Crystal; Symmetry; Case; Method; Remark; Result
alpha-quartz SiO2; P3221; B in an interstitial position (B_i), overall spin moment 0 μB when the defect charge is -1, 1 μB when it is -2, metastable arrangement when it is -2; HSE06 hybrid DFT; such values missed their lab check; FWHM at 0 K of the luminescence from hole capture by a centre of charge -2 0.60 eV
C; Fd-3m; pair made of an O substitutional and an O substitutional (O_C–O_C), charge -1, spin 1/2, about Cs symmetry, nucleus: O with 2 C at 1.37 Å, part of the defect, 2.61 Å from the atom with the most spin; r²SCAN on HSE06 geometries; in a test radical the isotropic part was over 25% off the all-electron value; "isotropic hyperfine interaction with the oxygen-17 nucleus 6.51 MHz; ¹⁷O anisotropic hfi parameter (A∥ − a)/2 -5.56 MHz"
W; Im-3m; randomly placed F atoms on W sites, 12.0 for every 100 atomic sites of the perfect crystal; DFT (PBEsol); the lattice partly rebuilt itself on relaxing; "shortest F–F distance 2.15 angstrom; shortest F–W distance 2.01 angstrom; shortest W–W distance 2.48 angstrom"
bare Rh(111) surface; -; ordered monolayer of the alcohol C8H18O (R-OH → RO* + ½ H2, R = octyl), Γ = 4.6 molecules nm⁻², 2/cell; rev-vdW-DF2; "this kind of calculation missed its lab check; such changes were mostly too negative"; ΔWF upon coating -1.56 eV
atomic O on Si-terminated Mo3Si(110) with 14.8 O per nm² preadsorbed; -; 1.35 nm² surface supercell; optB88-vdW//rev-vdW-DF2; "the same calculation in rev-vdW-DF2 missed its lab check on clean surfaces; the surface itself rearranges; the layer rearranges into a higher form than its reference, and a lower one may exist; the layer has a lower arrangement that the search missed"; "formation energy referenced to gas-phase H2O and H2 -0.81 eV; change in adsorption energy relative to the clean surface (positive = weaker binding) -0.05 eV"
ligand redistribution ZrHF3(g) + AlH3(g) → ZrH2F2(g) + AlH2F(g); -; -; collision-limit rate theory on PBE0-D3(BJ)//ωB97X-D3(BJ); "not checked against measurements; no saddle was found, and the real rate may be far lower; the pair may be trapped as a complex"; "log10 k∞ at 100 °C (upper limit, k∞ in cm³ molecule⁻¹ s⁻¹) -15.3; log10 k∞ at 200 °C (upper limit, k∞ in cm³ molecule⁻¹ s⁻¹) -13.8; log10 k∞ at 300 °C (upper limit, k∞ in cm³ molecule⁻¹ s⁻¹) -12.9; log10 k∞ at 400 °C (upper limit, k∞ in cm³ molecule⁻¹ s⁻¹) -12.2"
ferroelectric orthorhombic HfO2; -; pair made of substitutional Ta on the Hf site and H in an interstitial position (Ta_Hf–H_i), charge -2, C1 symmetry, local vibrational mode: the 2nd highest of 3; PBEsol at r²SCAN's lattice; -; harmonic vibrational frequency 1288 cm-1
Al(CH3)2Cl* → Al(CH3)2* + Cl* on F-precovered Al/Rh-terminated RhAl(110) (11.9 F/nm²); -; 1.01 nm² surface supercell; harmonic transition-state theory on rev-vdW-DF2; "this method missed its lab check on clean surfaces' barriers; the surface itself rearranges; the layer rearranges into a higher form than its reference, and a lower one may exist; an adsorbed state may be short-lived; it may split as it lands; the layer has a lower arrangement that the search missed; may include a further rebuilding of the surface; may be too fast, as any rise to the separated fragments isn't counted"; "log10(kf/s⁻¹) at 200 °C 12.4; log10(kf/s⁻¹) at 300 °C 12.7; log10(kf/s⁻¹) at 400 °C 12.9"
amorphous ternary oxide containing indium and zinc in a mole ratio of 1 to 2; -; "O atom (bonded to 2 In and 2 Zn; 2.78 Å from the defect) at an O vacancy with two H 4.3 Å away (charge 0; as two H on metals; the missing O was bonded to 4 In; the metals nearest to the vacant site are In at 2.2 Å, In at 2.7 Å, In at 2.7 Å, In at 2.9 Å and Zn at 3.0 Å)"; r2SCAN meta-GGA; "such values missed their lab check; a learned potential made the glass; includes a lasting rearrangement of the glass"; "C_Q(¹⁷O) 1.70 MHz; η (EFG) 0.36"
HfZrO4; Pc; pair made of substitutional F on the O site and substitutional Ti on the Hf site (F_O–Ti_Hf), polar orthorhombic phase, Hf and Zr in alternate (001) planes, charge -1, spin 1, on the O site with 2 Hf and 1 Zr at a mean 2.11 Å, about C1 symmetry, nucleus: Hf with 7 O at 2.06 to 2.29 Å, 3.5 Å from the atom with the most spin; HSE06 hybrid DFT; "hardly checked against measurements for such a metal; the isotropic part lacks core polarization"; "isotropic hyperfine coupling constant of ¹⁷⁷Hf 2.91 MHz; dipolar ¹⁷⁷Hf hyperfine coupling constant T (A∥ = a_iso + 2T) 0.13 MHz"
second activated complex formed when an aqueous OH⁻ ion cleaves the germanium–silicon bond of the SiGe model compound GeH2(SiH3)-SiH3; -; "no further explicit waters, etchant at 1 mol/L, direct path with no adduct; at this point: H transfer"; B3LYP-D4/C-PCM; -; "length of the Ge–Si bond to the leaving group 4.094 angstrom; imaginary frequency magnitude 1467 cm-1"
gaseous HfCl4(thf); -; name: tetrachloro(tetrahydrofuran)hafnium; binary-encounter-Bethe (BEB) theory on G0W0 levels//ωB97X-D3(BJ); not checked against measurements; "maximum total electron ionization cross section σ_max 29.9 Å²; incident electron energy at maximum ionization cross section 72 eV"
SiH2I2* on Si-terminated RhSi(011) (MnP prototype, b < a < c) at a preadsorbed F coverage of 15.2 nm⁻²; -; 1.58 nm² surface supercell; optB88-vdW//rev-vdW-DF2; "the same calculation in rev-vdW-DF2 missed its lab check on clean surfaces; the surface itself rearranges; the layer rearranges into a lower form than its reference; an adsorbed state may be short-lived; it may split as it lands; the layer has a lower arrangement that the search missed; may include a further rebuilding of the surface; the layer is metastable; it binds differently on the clean surface"; change in adsorption energy relative to the clean surface (positive = weaker binding) 0.25 eV
β-Si3N4(0001) with 6.0 NH2 and 6.0 NH per nm²; -; "band of the antisymmetric Si-N stretch of NH2 bonded to two Si (one mode per cell) at the reacting site before the step N-MoCl4* + NH3 → N-MoCl3(NH2)* + HCl (earlier: MoCl5 binds at N-H and loses Cl as HCl; one surface proton had also moved), 1.5 nm² cell"; rev-vdW-DF2; "such values missed their lab check in r2SCAN+rVV10; less sure, as it couples to atoms that were held"; harmonic frequency 699 cm-1
N DB with two Al back bonds and one Ga back bond near the Si3N4/Al0.25Ga0.75N interfaces on the polar faces; -; 0.8 Å into the Al0.25Ga0.75N from interface 2, the N face, (000-1), of Al0.25Ga0.75N against Si3N4, total charge 0, reaction: N-H → bare N + H on a nearby anion; HSE06 + transition-state theory with a kT/h prefactor; "one path at one site in one model; not checked against measurements"; "log10(k_forward [s⁻¹]), ZPE included, at 125 °C 3.7; log10(k_forward [s⁻¹]), ZPE included, at 400 °C 7.7; log10 kr (s⁻¹, ZPE-corrected, T = 125 °C) 4.6; log10 kr (s⁻¹, ZPE-corrected, T = 400 °C) 8.2"
Mo(PF3)2 adsorbed on Si-terminated Mo5Si3(110); -; -; r²SCAN+rVV10//rev-vdW-DF2; the same calculation in rev-vdW-DF2 missed its lab check; formation energy taking Mo(s), HF(g), PH3(g) and H2(g) as the reference states -4.84 eV
monoclinic Ga2O3; -; pair made of substitutional Hf on the Ga site and a vacancy on the Ga sublattice (Hf_Ga–V_Ga), charge -1, spin 1/2, on the Ga site with 4 O at a mean 1.84 Å and the Ga site with 4 O at a mean 1.84 Å, about Cs symmetry, nucleus: O with 3 Ga at 1.86 to 2.04 Å, 2.73 Å from the atom with the most spin, mean of 2 alike; PBEsol on HSE06 geometries; this charge is never the stable one; "isotropic hyperfine interaction with the oxygen-17 nucleus -1.04 MHz; ¹⁷O anisotropic hfi parameter (A∥ − a)/2 -7.38 MHz; ¹⁷O NQCC -2.37 MHz; Voronoi spin population of the atom 0.043 electrons"
gaseous Mo(C5H4tBu)2H2; -; derived from the crystal (space group P-1, 2 formula units per primitive cell); rev-vdW-DF2; -; lowest harmonic frequency 26 cm-1
Si(111) with a full layer of H, one on each top Si atom; -; "etch step (*Si)2SiI2 + I(g) → (*Si)SiI3 + *Si• (I• breaking the Si-Si back bond; once the site has reacted with 1 HI), surface unit cell of 1.15 nm²"; HSE06-D3(BJ)//r²SCAN+rVV10; "not checked against measurements; the path was followed in a higher electronic state; without the halogen atom's spin-orbit coupling"; reaction energy referenced to the separated reactants -0.44 eV
amorphous oxide with a metal composition of In:Ga:Zn = 1:4:1; -; O atom (bonded to 1 In and 3 Ga at 1.85 to 2.24 Å), pristine, quenched model 8; LAK on r²SCAN geometries; "such values missed their lab check; a learned potential made the glass"; C_Q(¹⁷O) 1.67 MHz
hydroxylated monoclinic ZrO2 (-111) facet with 4.5 μ-OH groups per nm²; -; "surface Zr atom (bonded to 6 O, and to Cl of the adsorbate; 1.6 Å below the adsorbate-free surface's top heavy atom) beside the adsorbed product of the step O-H* + SiH2Cl2 → O-SiH2Cl* + HCl, surface concentration Γ = 0.75 nm⁻²"; r²SCAN ΔSCF on r²SCAN+rVV10 geometries; "its lab check passed, but had no case like this; its calibration, in a metal, may not carry over; the product may have lower forms; less sure for a transition metal in a compound"; binding energy Eb of the zirconium 3d5/2 level with respect to the vacuum level of the surface without adsorbates (calibrated to one measured line) 186.11 eV
wurtzite GaN; P63mc; Cd on Ga's site next to In on Ga's site, charge +1, spin 1, about C1 symmetry, nucleus: N with 3 Ga at 1.93 to 1.95 Å and 1 Cd at 2.20 Å, 3.54 Å from the atom with the most spin; HSE06 hybrid DFT; -; "¹⁴N isotropic hyperfine coupling constant 7.16 MHz; axial part b of the ¹⁴N hyperfine interaction (A∥ = a_iso + 2b) 9.80 MHz; CQ(¹⁴N) 2.70 MHz; quadrupole asymmetry parameter 0.11; Voronoi spin population of the atom 0.417 electrons; net s-electron spin within the atom's projector augmented-wave sphere 0.011 electrons"
product complex of the gas-phase ligand exchange Pt(acac)2 + Al(CH3)2Cl → Pt(acac)Cl + Al(acac)(CH3)2; -; "singlet; acac: acetylacetonate"; r²SCAN-D4//ωB97X-D3(BJ); not checked against measurements; enthalpy minus the summed enthalpies of the isolated reactants, all at 298 K -137.1 kJ/mol
gaseous SiCl3(NCO); -; name: trichloro(isocyanato)silane; G0W0@ωB97X-D3(BJ)//ωB97X-D3(BJ); -; "ionisation energy of occupied level 1, counted from the highest, degenerate levels grouped 11.9 eV; ionisation energy of occupied level 2, counted from the highest, degenerate levels grouped 12.0 eV; ionisation energy of occupied level 3, counted from the highest, degenerate levels grouped 12.2 eV; ionisation energy of occupied level 4, counted from the highest, degenerate levels grouped 12.8 eV; ionisation energy of occupied level 5, counted from the highest, degenerate levels grouped 13.3 eV; ionisation energy of occupied level 6, counted from the highest, degenerate levels grouped 15.2 eV"
β-ZrF4(100) with one ZrF4 adunit; -; ligand transfer F* + AlCl(CH3)2 → CH3* + AlFCl(CH3), which hands CH3 to the added Zr atom (originally bonded to 6 F), surface unit cell of 1.54 nm²; rev-vdW-DF2//r²SCAN+rVV10; "not checked against measurements; a surface atom is also pulled from its site; the product has a lower form"; "ΔEr from isolated reactants to desorbed products 1.13 eV; energy change on desorption of the gaseous product 2.28 eV"
amorphous In-Zn oxide (In:Zn = 1:5); -; "Zn atom (neighbours O at 1.98, 1.98 and 2.05 Å; H at 1.74 Å; nearest metal Zn at 2.89 Å; 1.74 Å from the defect) at an O vacancy holding one H (charge -1; as H on metal; the missing O was bonded to 1 In and 3 Zn; nearest metals Zn at 1.9 Å, Zn at 2.0 Å, Zn at 2.1 Å, In at 2.6 Å and Zn at 3.1 Å)"; LAK ΔSCF on r²SCAN geometries; "not checked against measurements; a learned potential made the glass; metals trap two of the electrons, and in HSE06 such forms are almost never as stable as charge +1; without the cell's charged background, about 0.2 eV higher per unit of positive charge"; Zn 2p chemical shift in binding energy, referenced to the average of all Zn sites in the defect-free film 0.39 eV
reaction Ir(MeCp)(cod)* + O* → Ir(cyclo[CH2CH2CHCHCH2CHCHCH])(MeCp)* + OH* on Ir(100); -; cod: 1,5-cyclooctadiene; rev-vdW-DF2; "this method puts whole depositions too far uphill; an adsorbate's ring lies on the surface, and has nearly left its metal; close to its periodic image, so may depend on the cell's size"; reaction energy for separately adsorbed reactants and products -3.41 eV
NbC; Fm-3m; Bi on Nb's site; r2SCAN meta-GGA; not checked against measurements; solution energy of Bi relative to bulk Bi and bulk Nb 7.60 eV
amorphous oxide with a metal composition of In:Ga:Zn = 2:1:3; -; "Zn atom (bonded to 4 O; 3.21 Å from the defect) at two interstitial H from a split H2 (charge 0; as one H on metal and a hydroxyl; the metals nearest to either H are Zn at 1.7 Å, Zn at 1.8 Å, Zn at 2.2 Å, In at 2.6 Å and In at 2.8 Å)"; r2SCAN meta-GGA; "not checked against measurements; a learned potential made the glass; with the core hole its sign may differ"; "Zn 1s BE shift (initial state only) vs. mean Zn BE of the defect-free film -0.45 eV; initial-state chemical shift of the Zn 1s XPS binding energy from the same atom's defect-free value 0.01 eV"
AuAl2; Fm-3m; substitutional Fe on the Au site (Fe_Au); r2SCAN meta-GGA; not checked against measurements; solution energy of Fe relative to bulk Fe and bulk Au 1.51 eV
InGaZnO4; P2/m; pair made of substitutional Li on the Zn site and substitutional Si on the Ga site (Li_Zn–Si_Ga), cation-ordered structure, total magnetic moment 1 μB for q = +1 and 0 μB for q = 0; HSE06 + one-dimensional multiphonon theory; "from an extrapolated curve; such values missed their lab check badly, and real capture can be far faster"; "hole capture cross-section σp at 300 K via direct multiphonon emission, defect charge q = 0 before capture 1.4e-18 cm²; hole capture cross-section σp at 150 K via direct multiphonon emission, defect charge q = 0 before capture 3e-20 cm²; hole capture cross-section σp at 450 K via direct multiphonon emission, defect charge q = 0 before capture 6.5e-18 cm²; direct multiphonon hole capture coefficient at 300 K for the defect in charge state 0 1.1e-11 cm³/s; Ea of the hole-capture cross-section σp(T) around 300 K (initial charge state q = 0) 0.12 eV"
wurtzite ZnO; P63mc; Ag on Zn's site next to Na on Zn's site, charge -1, spin 1/2, about Cs symmetry, nucleus: Zn with 4 O at 1.92 to 1.98 Å, 3.11 Å from the atom with the most spin, mean of 2 alike; HSE06 hybrid DFT; "sensitive to the k-mesh; the isotropic part lacks core polarization"; "isotropic part of the zinc-67 hyperfine coupling -2.34 MHz; b(⁶⁷Zn) (hyperfine convention A∥ = a + 2b) -0.45 MHz"